formula; case; method; remark; segregation energy from the film's middle (negative if favorable) [eV per Nd]
unsupported (101) nanosheet comprising 6 cationic layers of t-ZrO2 (P42/nmc); indexed on a 3.6 × 3.6 × 5.2 Å cell, bare, doped with 2 Nd for Zr and 1 O vacancy per 45 Å² cell, dopants in the outermost cation layer; one-shot HSE06 on r2SCAN+rVV10 orbitals and geometries; "the same calculation in r2SCAN+rVV10 missed its lab check; the doped film is only metastable with the dopants in the middle; includes a rearrangement of a face with the dopants in the middle"; -0.826
freestanding (001)-oriented monoclinic Hf0.5Zr0.5O2 (P21/c) thin film with a thickness of 6 cation layers; Hf and Zr in alternate planes, 2×1 cell, bare, doped with 2 Nd for Hf and 1 O vacancy per 53 Å² cell, dopants in the second cation layer at the face with the lower vacuum level before doping; one-shot HSE06 on r2SCAN+rVV10 orbitals and geometries; "the same calculation in r2SCAN+rVV10 missed its lab check; the doped film is only metastable; includes a move of the O vacancy to the surface"; 0.073